DFT results

r²SCAN+D3(BJ)-ATM gives V5Al (space group Cmmm) an atomic volume of 13.4 Å³ per atom.
r²SCAN+D3(BJ) predicts that Sc3RhZn2 (space group P4/mmm) has an atomic volume of 17.5 Å³ per atom.
DFT-r2SCAN predicts that Ta2BeNb3 (space group R-3m) has an atomic volume of 16.9 Å³ per atom.
PET-OMat-S (machine-learned potential) gives BaZrV2O8 (space group P-3m1) an atomic volume of 17.5 Å³ per atom.
r²SCANh predicts that Mg2ZnO3 (space group P42/mmc) has an atomic volume of 14.4 Å³ per atom.
MS0 predicts that CaZnOS (space group P63mc) has an atomic volume of 17.6 Å³ per atom.
optPBE-vdW predicts that ordered Hg0.5Zn0.5S0.5Se0.5 (space group R3m) (-1.5% (0001) biaxial strain) has an atomic volume of 25.1 Å³ per atom.
PET-OMat-S (machine-learned potential) gives Nb4AlGeC2 (space group P-6m2) an atomic volume of 14.7 Å³ per atom.